DFT results

HfO2:(Y,V) in the polar Pca2₁ phase, on 9.38% and 9.38% of cation sites respectively, stress-free, one quasi-random Hf26Y3V3O64 cell by r2SCAN+rVV10 -> Q_Bader(Y), mean 2.25 e, Q_Bader(Hf), mean 2.73 e, Q_Bader(V), mean 2.37 e, Q_Bader(O), mean -1.32 e